First-principles data

| formula | space group | functional | states at Fermi level with spin-orbit coupling [per eV per atom] |
|---|---|---|---|
| RaIr2As2 | I4/mmm | DFT-r2SCAN | 0.54 |